Simulation summary

compound & symmetry & theory & remark & relative energy E$_{rel}$ (reference: P-6m2 ordering) [meV/atom] \\
\hline
AgAuIn$_4$ & #38 & DFT-PBEsol & doubtful: the cells may differ in a second way, such as a distortion that only some of them made, so their differences needn't come from the stated change & -7.382 \\